Computed values

formula	system	theory	remark	energy of the final state relative to the neutral passivated site alone and NH3 in the gas [eV]
silicon dangling bond with two Si neighbors and one O neighbor, near the interface between Si(001) and Al2O3	0.6 Å into the Si from interface 1, the upper (001) face of Si against Al2O3, total charge 0, reaction: Si-H + NH3 → Si-NH2 + H2	DFT-HSE06	one path at one site in one model; the bonds that change differ from those named; the products have a lower arrangement; not checked against measurements	0.96